First-principles data

Task: estimate the PBEsol result for MoWO6 (P1) (remark: doubtful).
Answer: average nearest-neighbor distance around W (CN = 3) 1.799 Å